First-principles data

PBEsol on HSE06 geometries run on 4H-SiC, interstitial molybdenum, 4H polytype, charge +1, spin 1/2, about C3v symmetry, nucleus: C with 4 Si at 1.88 to 1.99 Å and 1 Mo at 2.31 Å, 2.31 Å from the atom with the most spin, mean of 3 alike finished: ¹³C Fermi contact term a = -3.45 MHz, dipolar ¹³C hyperfine coupling constant T (A∥ = a_iso + 2T) = 0.41 MHz, Voronoi atomic spin population ρ = 0.008 electrons
PBEsol on HSE06 geometries run on C (space group Fd-3m), Sn on C's site next to a vacancy of C, charge 0, spin 1, about D3d symmetry, nucleus: C with 4 C at 1.51 to 1.56 Å, 1.51 Å from the atom with the most spin, mean of 12 alike finished: ¹³C Fermi contact term a = -2.78 MHz, dipolar ¹³C hyperfine coupling constant T (A∥ = a_iso + 2T) = 0.70 MHz, Voronoi atomic spin population ρ = 0.008 electrons
PBEsol on HSE06 geometries run on baddeleyite (ZrO2), defect pair of a magnesium atom occupying a zirconium lattice site and a carbon atom occupying an oxygen lattice site, charge 0, spin 1, on the O site with 3 Zr at a mean 2.09 Å, about C1 symmetry, nucleus: C with 1 O at 1.32 Å, 3 Zr at 2.36 to 2.71 Å and 1 Mg at 2.40 Å, part of the defect and with the most spin finished: ¹³C Fermi contact term a = 39.7 MHz, dipolar ¹³C hyperfine coupling constant T (A∥ = a_iso + 2T) = -26.8 MHz, Voronoi atomic spin population ρ = 1.087 electrons
DD-PBE0 on HSE06 geometries run on wurtzite AlN (space group P63mc), defect pair of a germanium atom occupying an aluminum lattice site and a carbon atom occupying a nitrogen lattice site, charge -1, spin 1/2, about Cs symmetry, nucleus: C with 1 Ge at 1.91 Å and 3 Al at 1.93 to 1.95 Å, part of the defect, 1.91 Å from the atom with the most spin (remark: this charge is never the stable one; rough, as it's sensitive to the k-mesh) finished: ¹³C Fermi contact term a = 2.65 MHz, dipolar ¹³C hyperfine coupling constant T (A∥ = a_iso + 2T) = 0.80 MHz
PBEsol on HSE06 geometries run on monoclinic Ga2O3, defect pair of a germanium atom occupying a gallium lattice site and a carbon atom occupying an oxygen lattice site, charge 0, spin 1/2, on the Ga site with 4 O at a mean 1.84 Å and the O site with 3 Ga at a mean 1.87 Å, about C1 symmetry, nucleus: C with 1 Ge at 1.83 Å and 2 Ga at 1.89 to 1.93 Å, part of the defect and with the most spin finished: ¹³C Fermi contact term a = 74.2 MHz, dipolar ¹³C hyperfine coupling constant T (A∥ = a_iso + 2T) = 66.7 MHz, Voronoi atomic spin population ρ = 0.757 electrons
DD-PBE0 on HSE06 geometries run on h-BN (space group P63/mmc), defect pair of a magnesium atom occupying a boron lattice site and a carbon atom occupying a nitrogen lattice site, at the measured lattice, charge +1, spin 1/2, about Cs symmetry, nucleus: C with 2 B at 1.49 Å and 1 Mg at 2.10 Å, part of the defect, 2.69 Å from the atom with the most spin finished: ¹³C Fermi contact term a = 27.9 MHz, dipolar ¹³C hyperfine coupling constant T (A∥ = a_iso + 2T) = -35.9 MHz, Voronoi atomic spin population ρ = -0.107 electrons
DFT-HSE06 run on diamond-cubic Ge, defect pair of a carbon substitutional and a bismuth substitutional, at the measured lattice, charge 0, spin 1/2, about C3v symmetry, nucleus: C with 3 Ge at 2.03 to 2.04 Å and 1 Bi at 2.56 Å, part of the defect and with the most spin finished: ¹³C Fermi contact term a = 183 MHz, dipolar ¹³C hyperfine coupling constant T (A∥ = a_iso + 2T) = 31.7 MHz, Voronoi atomic spin population ρ = 0.366 electrons, s-orbital spin population in the atom's PAW sphere = 0.030 electrons, site-projected net spin of p character (PAW sphere) = 0.189 electrons